DFT results

- low-density amorphous InGaZnO4 (5.53 g/cm³), In atom (bonded to 4 O; 3.29 Å from the defect) at an O vacancy holding one H (charge -1; as H on metal; the missing O was bonded to 1 In, 1 Ga and 2 Zn; nearest metals Ga at 1.9 Å, Zn at 2.0 Å, In at 2.2 Å, Zn at 2.7 Å and Ga at 3.5 Å): r2SCAN meta-GGA (remark: such values missed their lab check, which had only other elements; a learned potential made the glass; it may ionize in a larger cell; metals trap two of the electrons, and in HSE06 such forms are almost never as stable as charge +1) quadrupole coupling C_Q of ¹¹⁵In -197 MHz, field-gradient asymmetry η 0.68